First-principles data

| crystal | space group | system | functional | remark | result |
|---|---|---|---|---|---|
| SbSeO | C2, No. 5 | free-standing 2D crystal, 4 layers | HLE17 | - | electron affinity χ 4.71 eV |
| sodium lithium rhodium hydride Na2LiRhH6 | P-3m1, No. 164 | - | DD-r2SCANH | - | calculated width of the largest electronic gap close to E_F 5.366 eV; calculated occupied-unoccupied gap 5.366 eV |
| Mn-Ni-Zn compound Mn2Ni4Zn3 | C2/m, No. 12 | (110) surface, 9.9 Å film | DFT (PBEsol) | - | E_surf 2.14 J/m² |
| ordered Sn0.375Si0.125Ge0.5 | Amm2, No. 38 | Si_{Ge}^0 defect (site 2 of 3), 32-atom cell | LAK | - | density of states N(E) averaged over approximately E_F ± 0.4 eV 0.048 states/eV per atom |
| PuBr3-type neodymium bromide | - | - | HSE03 | doubtful: the cells may be in different spin or electronic states, so their differences needn't come from the stated change | calculated band gap 2.57 eV |
| Zr-Fe-Co compound Zr4FeCo | I422, No. 97 | V_{Zr}^0 defect, 24-atom cell | r2SCAN+rVV10 | - | density of states N(E) averaged over approximately E_F ± 0.4 eV 0.992 states/eV per atom |
| hafnium molybdenum oxide Hf2MoO6 | C2/m, No. 12 | - | PBEsol+U | - | largest local spin magnetic moment μ_spin 1.978 Bohr magnetons |
| Mg-La-In compound Mg2La3In4 | C2/m, No. 12 | - | HSEsol | - | density of states N(E) averaged over approximately E_F ± 0.4 eV 0.491 states/eV per atom |
| ordered Ta0.75Nb0.25P | Cm, No. 8 | - | DFT (PBEsol) | - | cell volume per atom 14.9 Å³/atom |
| Ti-Zn-Al compound Ti5Zn2Al | I4/mmm, No. 139 | - | r2SCAN meta-GGA | - | cell volume per atom 15.9 Å³/atom |
| V-Rh compound V15Rh | Pm-3m, No. 221 | v_{V}^0 defect (site 1 of 4), 32-atom cell, Rh-rich | MS-B86bl | doubtful: it includes the strain energy of another functional's geometry | E_f 2.65 eV |
| Mn2Co4Ga2C | I4/mmm | (101) surface, 8.4 Å film | HSE06 hybrid DFT | - | density of states N(E) averaged over approximately E_F ± 0.2 eV 0.174 states/eV per atom; spin polarization P close to the Fermi level 88.32 %; largest local spin magnetic moment μ_spin 3.486 Bohr magnetons |